WMo in P21/m, (001) surface, 5.1 Å film | DFT (PBEsol) | mean density of states in a window of roughly ±0.2 eV centred on E_F: 1.084 states/eV per atom
Co2NiSi6 in I4/mmm, (100) surface, 3.8 Å film | DFT (PBEsol) | mean density of states in a window of roughly ±0.2 eV centred on E_F: 0.508 states/eV per atom
IrRu in P4/mmm | DFT (PBE) | mean density of states in a window of roughly ±0.2 eV centred on E_F: 0.893 states/eV per atom | avg. Fermi velocity v_F: 7.064 10⁵ m/s
BCV2, (110) thin film, about 8 Å thick ({100} on the underlying cubic axes), with Nb for the outermost V | DFT (PBEsol) | mean density of states in a window of roughly ±0.2 eV centred on E_F: 0.371 states/eV per atom
Nb3Te4 in P63/m, (0001) surface, 3.6 Å film | DFT (PBE) | mean density of states in a window of roughly ±0.2 eV centred on E_F: 0.756 states/eV per atom
BaTaS3, (10-10) film, about 12 Å thick | LDA+SOC (remark: doubtful) | mean density of states in a window of roughly ±0.2 eV centred on E_F: 0.300 states/eV per atom
VRuSi in F-43m, (110) surface, 6.0 Å film | DFT (PBE) | mean density of states in a window of roughly ±0.2 eV centred on E_F: 1.293 states/eV per atom
TiNbC2 in R-3m, (10-10) surface, 5.4 Å film | DFT (PBE) | mean density of states in a window of roughly ±0.2 eV centred on E_F: 0.624 states/eV per atom
CuO2Sn in P4mm | PBE+D3 (remark: doubtful: the k-mesh, or the interpolation on it, may be too coarse) | mean density of states in a window of roughly ±0.2 eV centred on E_F: 0.389 states/eV per atom | avg. Fermi velocity v_F: 3.602 10⁵ m/s
CoNiSi4 in Pmmn, (100)-oriented surface, 3.8 Å film | DFT (PBEsol) | mean density of states in a window of roughly ±0.2 eV centred on E_F: 0.437 states/eV per atom
Ga2In2K in I4/mmm, (100)-oriented surface, 9.2 Å film | DFT (PBEsol) (remark: doubtful) | mean density of states in a window of roughly ±0.2 eV centred on E_F: 0.452 states/eV per atom
Br2CuO2Sr2 in I4/mmm, (100)-oriented surface, 4.0 Å film | DFT-LDA | mean density of states in a window of roughly ±0.2 eV centred on E_F: 0.194 states/eV per atom